Calculated properties

Calculations on the V(O)–V(O) center in HfZrO4 (HZO) in #7 (on the O site with 2 Hf + 2 Zr neighbours at a mean 2.19 Å and the O site with 2 Hf + 2 Zr neighbours at a mean 2.19 Å, net spin 1 μB at charge -1 and 0 μB at charge -2, in a metastable form at charge -2) with DD-r²SCAN (remark: one charge is never the lowest (negative U)) yield a transition level above valence band (-1/-2) of 5.57 eV and a transition level below conduction band (-1/-2) of 0.76 eV.